Computed values

formula, system, method, remark, shift of the electron barrier (doped less clean) [eV]
C-for-Ge/Si substitution at the Ti5Si3(0001)/Si0.5Ge0.5(111) heterointerface, 0.63×10¹⁴ cm⁻², r2SCAN, another sort of site lies lower; an idealized interface; this method failed its lab check, -0.02